Simulation summary

compound & symmetry & case & functional & remark & result & observed \\
\hline
TaIrCo₄ & F4̄3m & neutral point defect v_Ir, 24 atoms per supercell & DFT-PBEsol & - & N(E) within ~0.4 eV of EF 1.374 states/eV per atom; spin polarization ratio near the Fermi energy -45.25 %; net μ_spin per cell 19.53 μB; maximum spin magnetic moment on a single atom 1.280 μB & - \\
ordered PtSe₁.₅Te₀.₅ & Pm & - & r2SCAN+D3(BJ) & - & average layer spacing d_avg 5.213 angstrom & - \\
Hf₂CuIn(100) slab & I4/mmm & t_film = 6.6 Å & DFT-PBEsol & - & work function 4.17 eV & - \\
NiCu₁₅ & P6̄m2 & neutral point defect v_Cu (site 3 of 5), 48 atoms per supercell & HSEsol & - & N(E) within ~0.4 eV of EF 0.252 states/eV per atom & - \\
LaPd₆Bi & P4/mmm & - & DFT (r2SCAN) & - & a 4.172 angstrom; cell length c 8.219 angstrom & - \\
TiTa₃NbC₄ & Cm & - & OFR2 & doubtful: it includes the strain energy of another functional's geometry & formation enthalpy -0.78 eV/atom & - \\
CdHgZn₆Te₃Se₅ & Cm & - & HSEsol & - & calculated band-gap energy 1.05 eV & - \\
Pb₆S₂Se₃Te & P1̄ & neutral point defect v_Se (site 2 of 2), 36-atom simulation cell, with respect to the elemental phases & r2SCAN+SOC & doubtful: it includes the strain energy of another functional's geometry & E_f 2.07 eV & - \\
Pb7S3Se4 & C2/m & (100) surface, 8.6 Å film & hybrid DFT (HSE06) & - & IP 4.80 eV & - \\
La3NiSi3 & Imm2 & (010) surface, 10.8 Å film & DFT (r2SCAN) & - & N(E) within ~0.2 eV of EF 0.942 states/eV per atom & - \\
TaVMo(100) slab & P4/nmm & t_film = 7.8 Å & MACE-MPA-0 (machine-learned potential) & - & surface energy per unit area 2.97 J m-2 & - \\
NbW₃Mo(010) slab & Fmm2 & t_film = 4.5 Å & hybrid DFT (HSE06) & - & calculated band-gap energy 0.00 eV & - \\
YB(100) slab & Cmcm & t_film = 7.0 Å & HISS & - & calculated band-gap energy 0.00 eV & - \\
alpha-Rb2Te & Pnma & (110) surface, 9.4 Å film & BEEF-vdW & - & IP 3.40 eV & Rb2Te (phase not stated): ionisation energy 3.7 eV (photoemission threshold) \\
W4Mo5 & I4/mmm & Re substituting for W, 1 in 12 & hybrid DFT (HSE06) & - & energy of substitution 0.00 eV & - \\
In₅N₄P & R3m & - & PET-OMAD-S (machine-learned potential) & - & cell volume per atom 17.2 Å3/atom & - \\
alpha-PbO2-type SnO2 & Pbcn & W substituting for Sn, 1 in 8 & DFT (r2SCAN) & - & net μ_spin per cell 1.969 μB & - \\
ordered ZrS₁.₅Se₀.₅ & C2/m & sheet, 1L & rVV10 & - & formation enthalpy -1.51 eV/atom & - \\
Ta₂TiO₆ & C2/m & - & DFT (r2SCAN) & - & N(E) within ~0.4 eV of EF 0.366 states/eV per atom; spin polarization ratio near the Fermi energy 37.20 %; maximum spin magnetic moment on a single atom 0.922 μB & - \\
Ta₃W₃Mo(112̄0) slab & R3m & t_film = 4.5 Å & DFT (r2SCAN) & - & calculated band-gap energy 0.00 eV & - \\
GaAl₄BP₆ & Cm & - & PBEsol+D3(BJ) & doubtful: it includes the strain energy of another functional's geometry & formation enthalpy -0.35 eV/atom & - \\
ordered Ba₀.₅Ca₀.₅Te₂(100) slab & P4/nbm & t_film = 10.3 Å & DFT (r2SCAN) & - & EA 3.58 eV & - \\
Ba₂SO₅ & C2 & - & DFT-PBEsol & - & cell volume per atom 17.7 Å3/atom & - \\
AgSbSe(010) slab & Pnma & t_film = 4.3 Å & hybrid DFT (HSE06) & - & calculated minimum direct band gap 0.808 eV & - \\